{"formula": "Fe2MnSi", "sg": "Fm-3m, #225", "observed": "saturation moment per atom 0.44 μB (L2_1)", "xc": "DFT-PBE", "remark": "not the ground state", "magnetic moment per atom [μ_B/atom]": 0.75}
{"formula": "CdSO4 (cadmium(II) sulfate)", "sg": "Cmcm, #63", "xc": "HSE06@PBE", "calculated Eg [eV]": 5.19}